## Hf2S4Se3TeZr2 (space group P1)
PBE results
remark: doubtful: it includes the strain energy of another functional's geometry
E_form: -1.1 eV/atom

## WC-type MoN (space group P-6m2), (11-20) surface, 5.7 Å film
PBEsol results
mean nearest-neighbour distance: 2.072 Å
separation of the film's two opposite outermost atomic planes: 4.114 Å
shortest interatomic contact: 2.040 Å

## PtSeTe (space group P3m1)
PBEsol results
lattice parameter a: 3.913 Å
unit cell dimension c: 4.914 Å

## BaCdFP (space group P4/nmm), (100) face, 4.3 Å slab
HSE06@PBE results
EA: 2.6 eV